With MS0, we obtain for Ba4Mg2BiAsSb2 (Pm, No. 6) (remark: doubtful: it includes the strain energy of another functional's geometry) an enthalpy of formation of -0.96 eV per atom.

Calculations on the niobium cobalt nickel silicide NbCoNiSi2 (F222, No. 22) with rMS-RPBEl yield a net spin moment of 0.16 μ_B/atom.